Pt12(BF4)(PO4)(SO4)10 (P2), start: HSE06 | derived from G0W0@HSE06 | G₀W₀ quasiparticle gap opening relative to HSE06: 1.68 eV
(NO2)2Zr4(NO3)(PO4)2(OH)F10 (P1) | derived from G0W0@HSE06 | G₀W₀ quasiparticle gap opening relative to HSE06: 3.47 eV
Na2CdOF2 (P4/nmm) | derived from G0W0@HSE06 | G₀W₀ quasiparticle gap opening relative to HSE06: 0.93 eV
Pt8ReO4(PO4)(SO4)6 (P2) | derived from G0W0@HSE06 | G₀W₀ quasiparticle gap opening relative to HSE06: 1.29 eV
Mg2CdTe3 (Cc) | derived from G0W0@HSE06 | G₀W₀ quasiparticle gap opening relative to HSE06: 0.67 eV
In3As5F12 (Cc), start: HSE06 | derived from G0W0@HSE06 | G₀W₀ quasiparticle gap opening relative to HSE06: 1.69 eV
Ba2TiO4 (I4/mmm) | derived from G0W0@HSE06 | G₀W₀ quasiparticle gap opening relative to HSE06: 0.69 eV
Cs4WS5 (P21), start: HSE06 | derived from G0W0@HSE06 | G₀W₀ quasiparticle gap opening relative to HSE06: 1.09 eV